Computed values

r2SCAN predicts that MgIn4 (P4/mmm) has a states at the Fermi level per eV per atom of its element (In 5s) of 0.13 and a states at the Fermi level per eV per atom of its element (In 5p) of 0.30. r2SCAN predicts that LaAl4 (I4/mmm) has a states at the Fermi level per eV per atom of its element (La 5d) of 0.84, a states at the Fermi level per eV per atom of its element (La 4f) of 0.17 and a states at the Fermi level per eV per atom of its element (Al 3p) of 0.22. r2SCAN predicts that EuFe2P2 (I4/mmm) has a states at the Fermi level per eV per atom of its element (Eu 5d) of 0.065, a states at the Fermi level per eV per atom of its element (Eu 4f) of 0.62, a states at the Fermi level per eV per atom of its element (Fe 3d) of 0.22 and a states at the Fermi level per eV per atom of its element (P 3p) of 0.045. r2SCAN predicts that MnFeGe (Pnma) has a states at the Fermi level per eV per atom of its element (Mn 3d) of 0.55, a states at the Fermi level per eV per atom of its element (Fe 3d) of 0.50, a states at the Fermi level per eV per atom of its element (Ge 4s) of 0.050 and a states at the Fermi level per eV per atom of its element (Ge 4p) of 0.25. r2SCAN gives Ca2PaPuN4 (P2/m) a states at the Fermi level per eV per atom of its element (Ca 3d) of 0.074, a states at the Fermi level per eV per atom of its element (Pa 6d) of 0.052, a states at the Fermi level per eV per atom of its element (Pa 5f) of 0.090, a states at the Fermi level per eV per atom of its element (Pu 6d) of 0.081, a states at the Fermi level per eV per atom of its element (Pu 5f) of 0.26 and a states at the Fermi level per eV per atom of its element (N 2p) of 0.021. r2SCAN predicts that BaNi2Sn (R-3m) has a states at the Fermi level per eV per atom of its element (Ba 5d) of 0.49, a states at the Fermi level per eV per atom of its element (Ni 3d) of 0.79, a states at the Fermi level per eV per atom of its element (Sn 5s) of 0.022 and a states at the Fermi level per eV per atom of its element (Sn 5p) of 0.58. r2SCAN predicts that PtAu2Sn4 (C2/m) has a states at the Fermi level per eV per atom of its element (Pt 5d) of 0.33, a states at the Fermi level per eV per atom of its element (Au 5d) of 0.12, a states at the Fermi level per eV per atom of its element (Sn 5s) of 0.11 and a states at the Fermi level per eV per atom of its element (Sn 5p) of 0.39. r2SCAN gives Ca4ScIn5 (P4/mmm) a states at the Fermi level per eV per atom of its element (Ca 3d) of 0.30, a states at the Fermi level per eV per atom of its element (Sc 3d) of 0.93, a states at the Fermi level per eV per atom of its element (In 5s) of 0.044 and a states at the Fermi level per eV per atom of its element (In 5p) of 0.38. r2SCAN predicts that LaMgAl (P63mc) has a states at the Fermi level per eV per atom of its element (La 5d) of 0.28, a states at the Fermi level per eV per atom of its element (La 4f) of 0.018 and a states at the Fermi level per eV per atom of its element (Al 3p) of 0.21. r2SCAN predicts that Li3Mn2TiSe6 (C2/m) has a states at the Fermi level per eV per atom of its element (Mn 3d) of 0.41, a states at the Fermi level per eV per atom of its element (Ti 3d) of 0.44 and a states at the Fermi level per eV per atom of its element (Se 4p) of 0.42. r2SCAN predicts that Ni15Zn4Ge (P4/mmm) has a states at the Fermi level per eV per atom of its element (Ni 3d) of 0.66, a states at the Fermi level per eV per atom of its element (Zn 3d) of 0.021, a states at the Fermi level per eV per atom of its element (Ge 4s) of 0.088 and a states at the Fermi level per eV per atom of its element (Ge 4p) of 0.20. r2SCAN predicts that Y2Pt4GeSi3 (P-4m2) has a states at the Fermi level per eV per atom of its element (Y 4d) of 0.65, a states at the Fermi level per eV per atom of its element (Pt 5d) of 0.31, a states at the Fermi level per eV per atom of its element (Ge 4s) of 0.037, a states at the Fermi level per eV per atom of its element (Ge 4p) of 0.20 and a states at the Fermi level per eV per atom of its element (Si 3p) of 0.36.